Task: estimate the DFT-PBE result for a neutral Cu vacancy (site 2 of 2) in Cu2ZnSnS4 [I-4] (32-atom cell).
Answer: calculated widest gap near the Fermi level 0.421 eV and calculated gap between filled and empty levels 0.000 eV

Task: estimate the DFT-PBE result for IrNiSi$_2$ [Pmm2] (remark: doubtful: it includes the strain energy of another functional's geometry).
Answer: energy of formation -0.51 eV per atom

Task: estimate the DFT-PBE result for ZrTiN2 [P4/mmm].
Answer: density of states within about 0.2 eV of the Fermi level 0.408 states/eV per atom and mean Fermi velocity 7.420 10⁵ m/s

Task: estimate the DFT-PBE result for the (010) surface of CoFe [P21/m] (12.0 Å film).
Answer: work function 4.83 eV

Task: estimate the DFT-PBEsol result for Sr2BiNbO6 [I4/m].
Answer: mean electronic relative permittivity 5.931, long-wavelength refractive index (mean over directions) 2.435 and birefringence (extraordinary less ordinary index) -0.026

Task: estimate the PET-OMAD-S (machine-learned potential) result for ScInAl$_2$N$_4$ [Pm].
Answer: energy of formation -1.14 eV per atom

Task: estimate the PBE+D3 result for a 2D slab of Bi$_2$Se$_2$Te.
Answer: ionization potential 5.93 eV

Q: What does DFT (LDA) give for a Ga-on-Sn substitution (site 1 of 2) in Sn$_3$N$_4$ [P31c] (1 out of 12) (remark: doubtful)?
A: The net spin moment of the cell is 0.000 μB and the largest spin moment on one atom is 0.000 μB.